Calculated properties

With HSEsol+SOC, we obtain for RuPdAs (110) (space group F-43m) (12.1 Å thick) a computed VBM–CBM gap of 0.00 eV.